Q: What does ωB97M-V//r²SCAN+rVV10 give for the reaction F* + H* → HF(g) (recombinative desorption) at the two atoms of one dimer (Ge-F and Ge-H) on 2×1-reconstructed Si(001), otherwise H-terminated (2.36 nm² cell) (remark: r2SCAN+rVV10 missed its lab check on barriers)?
A: The barrier height is 2.01 eV, the reverse activation energy from the adsorbed products is 0.42 eV and the overall energy barrier including desorption (largest rise from any state to a later one) is 2.01 eV.

Task: estimate the RPBE result for RuAl (space group Pm-3m, #221) (in hydrostatic tension) (remark: past the first instability in r2SCAN).
Answer: negative pressure −P at an average linear strain of 12% 30.5 GPa, negative pressure −P at an average linear strain of 14% 31.1 GPa, negative pressure −P at an average linear strain of 16% 31.1 GPa, negative pressure −P at an average linear strain of 18% 30.5 GPa and negative pressure −P at an average linear strain of 20% 29.6 GPa

Task: estimate the r2SCAN meta-GGA result for Ir-site Ga at the (111) ISF in Ir (space group Fm-3m, #225).
Answer: Bader charge on Ga at the site closest to the fault plane 0.93 e, nearest-neighbor distance of Ga on the site nearest the fault plane 2.714 Å, Bader charge on Ga in the bulk-like region far from the fault 0.93 e, Ga nearest-neighbour distance far from the fault plane 2.715 Å and relaxation volume far from the fault -0.1 Å³

Task: estimate the a collision-limit estimate on CCSD(T)//PBE0-D3(BJ) result for the gas-phase reaction Rh(MeCp)(C4H6) → Rh(C4H6) + MeCp (C4H6: butadiene) (remark: not checked against measurements).
Answer: log10 k∞ (s⁻¹), upper bound, 200 °C -29.3, log10 k∞ (s⁻¹), upper bound, 300 °C -20.5 and log10 k∞ (s⁻¹), upper bound, 400 °C -14.3

Q: What does HISS give for a tellurium substitutional on oxygen (Te_O) in α-quartz SiO2 (net spin 1 μB at charge +1 and 0 μB at charge 0) (remark: such values missed their lab check)?
A: The classical (Franck-Condon) emission energy for radiative electron capture at charge +1 is 4.48 eV, the vertical defect-to-conduction-band transition energy, initial charge 0 is 6.43 eV, the Eem for hole capture at q = 0 (vertical, if radiative) is 2.55 eV and the E_abs for hole photoemission to the valence band from q = +1 (vertical) is 4.50 eV.

Q: What does scalar-relativistic ωB97M-V give for a neutral Ga atom interacting with a neutral Os atom in vacuum (lowest electronic state found, relative to the separate atoms) (remark: not checked against measurements)?
A: The interatomic potential energy U(r) at r = 0.35 Å is 8166.6 eV, the interatomic potential energy U(r) at r = 0.4 Å is 5543.3 eV, the interatomic potential energy U(r) at r = 0.45 Å is 3897.1 eV, the interatomic potential energy U(r) at r = 0.5 Å is 2801.7 eV, the interatomic potential energy U(r) at r = 0.6 Å is 1472.7 eV and the interatomic potential energy U(r) at r = 0.7 Å is 803.7 eV.

Task: estimate the HSE06 hybrid DFT result for a threefold-coordinated Si atom (O_3≡Si•) near the interface of SiO2 on polar 4H-SiC faces (4.6 Å into the amorphous SiO2 from interface 1, the Si face, (0001), of 4H-SiC against SiO2, total charge 0, reaction: Si-H + NH3 → Si-NH2 + H2) (remark: one path at one site in one model; an end point may not be fully relaxed; not checked against measurements).
Answer: final-state energy minus the summed energies of the separate neutral passivated site and gas-phase NH3 molecule -0.24 eV

Q: What does ωB97M-V//ωB97X-D3(BJ) give for the gas-phase dissociation EtNH2 → NH2CH2CH2 + H (parent molecule: ethylamine) (remark: not checked against measurements)?
A: The bond dissociation energy at 0 K is 4.30 eV.

Q: What does PBEsol on HSE06 geometries give for the boron–sulfur complex (B_Si–S_Si) in c-Si (charge 0, spin 1/2, about C3v symmetry, nucleus: Si with 4 Si at 2.35 to 2.38 Å, 3.79 Å from the atom with the most spin, mean of 6 alike) (remark: probably depends on the cell's size; the isotropic part lacks core polarization)?
A: The ²⁹Si isotropic hyperfine coupling constant is -5.67 MHz and the anisotropic part b of the silicon-29 hyperfine interaction (where A∥ = a + 2b) is -0.77 MHz.

Task: estimate the ωB97M-V/C-PCM//B3LYP-D4 result for the Ge(OH)2F-OSiH3 + OH⁻ reaction (aqueous, Ge-O cleavage, SiGe oxide cluster model) (3 further explicit waters, etchant at 1 mol/L, associative path) (remark: this method missed its lab check; the change with temperature is unreliable).
Answer: per-bond log10 TST rate (rate in s⁻¹) for 1 M etchant at T = 80 °C 5.1

Q: What does transition-state theory on r²SCAN+rVV10 give for methoxo(methyl)bis(methylcyclopentadienyl)hafnium adsorbed on a full inhibitor layer of aniline (bound by aniline + OH* → C6H6N* + H2O; 4.2 per nm²), less one molecule per cell, on amorphous HfO2 surface with an OH density of 6.7 nm⁻² (1.19 nm² cell) (remark: not checked against measurements; one patch of a glass that a learned potential made; with estimated vibrations)?
A: The Arrhenius activation energy of molecular desorption at 250 °C is 0.80 eV, the log₁₀ of the Arrhenius prefactor for desorption of the intact molecule, in s⁻¹, at 250 °C is 18.8, the decadic logarithm of the molecular desorption rate constant in s⁻¹ at 150 °C is 9.2, the decadic logarithm of the molecular desorption rate constant in s⁻¹ at 250 °C is 11.1 and the decadic logarithm of the molecular desorption rate constant in s⁻¹ at 350 °C is 12.3.

Q: What does r²SCAN-D4/SMD//B3LYP-D4 give for the aqueous cleavage of the Ge-O bond of Ge(OH)3-OSiH3 (a cluster model of SiGe's oxide) by two HF (3 further explicit waters, etchant at 1 mol/L, its parts already together, a second alternative to the lowest path found, associative path) (remark: this method missed its lab check)?
A: The Gibbs free energy barrier at 25 °C (largest rise from the reactants or any preceding minimum) is 34.3 kJ mol⁻¹.

Q: What does ωB97M(2)//PBE0-D3(BJ) give for the gas-phase reaction TeH(SH) → Te + H2S (remark: not checked against measurements; spin-orbit coupling is treated only roughly)?
A: The reaction enthalpy at 298 K is 108.3 kJ mol⁻¹.

Task: estimate the r²SCAN+rVV10 result for Hf(NEtMe)4 adsorbed on fluorinated α-Al2O3(0001), with 15.3 bridging F per nm² (coverage 0.73 per nm², intact).
Answer: distortion energy of the surface on adsorption 0.00 eV, E_def(adsorbate) 0.03 eV, adsorbate-surface interaction energy E_int at the adsorbed geometry -0.73 eV and nonlocal correlation contribution to the adsorption energy (dispersion) -0.63 eV

Task: estimate the ωB97M-V without VV10//ωB97X-D3(BJ) result for gaseous [AlI3]2 (name: aluminium triiodide dimer) (remark: not checked against measurements).
Answer: orientationally averaged static electronic polarizability 37.5 Å³

Task: estimate the B2GP-PLYP-D3(BJ)//ωB97X-D3(BJ) result for the gas-phase ion-pair formation e⁻ + Hf(NMe2)2(NEtMe) → Hf(NMe2)(NEtMe)⁺ (rearranged) + NMe2⁻ + e⁻ (remark: not checked against measurements).
Answer: 0 K thermochemical limit for the reaction 8.85 eV